compound, symmetry, case, functional, remark, base-10 logarithm of the number of vacancies per host atom needed to bind half of the chlorine atoms at 100 °C, base-10 logarithm of the number of vacancies per host atom needed to bind half of the chlorine atoms at 400 °C, base-10 logarithm of the number of vacancies per host atom needed to bind half of the chlorine atoms at 800 °C
TaN, P-62m, Cl trapped at a vacancy of N, PBEsol on rescaled r2SCAN geometries, "not checked against measurements; the small cell strains the interstitial, raising its energy", -47.1, -25.9, -16.1
Mo3Al, No. 223, chlorine trapped by the molybdenum vacancy, r²SCAN, not checked against measurements, -80.9, -45.4, -29.0
TiN (titanium nitride), No. 225, chlorine trapped by the nitrogen vacancy, PBEsol on rescaled r2SCAN geometries, "not checked against measurements; the small cell strains the interstitial, raising its energy", -89.9, -49.5, -30.7